Simulation summary

crystal; space group; theory; result
Y3Mg2Ir2PdZn; Amm2; r2SCAN meta-GGA; "volume-normalized absorption cross section of a small nanosphere in water (400–700 nm) 16 μm²/μm³; volume-normalized absorption cross section of a small nanosphere in water (700–1350 nm) 4.6 μm²/μm³"
orthorhombic Fe2CoRh6 intermetallic; Fmmm; r2SCAN meta-GGA; "Fermi-level DOS projected onto Fe 3d orbitals (per eV per Fe atom) 0.54; Fermi-level DOS projected onto Co 3d orbitals (per eV per Co atom) 0.88; Fermi-level DOS projected onto Rh 4d orbitals (per eV per Rh atom) 1.29"
monoclinic Ge2 S4 Si1; P2_1/c; r²SCAN+rVV10; "average atomic basin volume of germanium from Bader analysis 20.8 Å^3; average atomic basin volume of silicon from Bader analysis 5.6 Å^3; average atomic basin volume of sulfur from Bader analysis 28.9 Å^3"
monoclinic Ge1 Mg4 Se6; Cc; r²SCAN+rVV10; "electron effective mass m_e* along the a direction 0.26 m0; conduction-band effective mass along b 0.28 m0; conduction-band effective mass normal to the (001) plane 0.29 m0"